WC gives AlScGa<sub>4</sub>Y<sub>2</sub>N<sub>8</sub> [No. 38] a reciprocal of the direction-averaged inverse hole effective mass of 2.079 m₀. rev-vdW-DF2 predicts that ordered Al<sub>0.75</sub>In<sub>0.25</sub>Br<sub>3</sub> [No. 5] has a reciprocal of the direction-averaged inverse hole effective mass of 1.356 m₀ and a ΔE<sub>mix</sub> vs. C2/m InBr<sub>3</sub> and C2/m AlBr<sub>3</sub> of 5.226 meV atom⁻¹. mBJ predicts that YLuBiSbO8 [C2] (remark: doubtful) has a reciprocal of the direction-averaged inverse hole effective mass of 5.001 m₀. r²SCAN predicts that Ga<sub>4</sub>B<sub>2</sub>N<sub>4</sub>AsP [No. 8] (remark: doubtful) has a reciprocal of the direction-averaged inverse hole effective mass of 0.313 m₀. HISS predicts that TlHgRbCl<sub>6</sub> [No. 149] (remark: doubtful) has a reciprocal of the direction-averaged inverse hole effective mass of 3.671 m₀. GGA-PBEsol predicts that Li<sub>2</sub>Rb<sub>2</sub>SiO<sub>4</sub> [No. 2] (remark: doubtful: two programs disagree under PBEsol) has a reciprocal of the direction-averaged inverse hole effective mass of 4.135 m₀. WC gives SrGeF [No. 166] a reciprocal of the direction-averaged inverse hole effective mass of 0.801 m₀. r²SCAN predicts that HgCd<sub>5</sub>S<sub>3</sub>TeSe<sub>2</sub> [No. 8] has a reciprocal of the direction-averaged inverse hole effective mass of 0.260 m₀ and a ΔE<sub>mix</sub> vs. Cm Cd<sub>5</sub>HgS<sub>3</sub>Te<sub>3</sub> and Cm Cd<sub>5</sub>HgS<sub>3</sub>Se<sub>3</sub> of 9.821 meV atom⁻¹.